Simulation summary

Ra2VF6 (No. 14)
functional: r2SCAN+U
convex hull distance ΔE_hull: 34 meV atom⁻¹
volumetric mass density: 6.18 g/cm^3
E_form (SOC): -3.700 eV/atom

Y4CoBi (P21/c)
functional: DFT (r2SCAN)
avg. Bader charge (Y): 1.21 e
avg. Bader charge (Co): -2.78 e
avg. Bader charge (Bi): -2.07 e

ZrCuIn (Cmcm)
functional: DFT (r2SCAN)
ΔH_f: -0.31 eV/atom

K2LaInI6 (R3)
functional: r2SCAN+rVV10
EFG tensor eigenvalue V_zz for La: 0.017 ×10²¹ V/m²
La quadrupolar asymmetry parameter η_Q: 0.00
absolute value of the nuclear quadrupole coupling constant of lanthanum: 0.083 MHz
highest ν_NQR(La): 0.018 MHz
EFG tensor eigenvalue V_zz for In: 1.24 ×10²¹ V/m²
In quadrupolar asymmetry parameter η_Q: 0.00